Calculated properties

| crystal | symmetry | system | functional | remark | result |
|---|---|---|---|---|---|
| orthorhombic ordered PbSe0.25Te0.75 | Cmmm | - | r²SCAN | - | minimum optical phonon frequency ω_min at the Γ point (imaginary modes negative) -28.28 1/cm |
| rhombohedral K4ZnSb2 | R-3m | under biaxial strain of -2% in the (10-10) plane | PET-OMAD-S+D3(BJ) (machine-learned potential) | - | atomic volume 37.4 Å3/atom |
| Al2Si2AsP | Cm | - | SOGGA | doubtful | m_e* 0.32 m0 |
| rhombohedral B5P3Sb2 | R3m | - | SevenNet-0+D3(BJ) (machine-learned potential) | - | atomic volume 14.0 Å3/atom |